| Crystal | Case | Functional | Strain normal to the (001) plane [%] |
|---|---|---|---|
| CuAu-I-type MnPd | biaxially strained by +1% in the (001) plane | r²SCAN | -1.393 |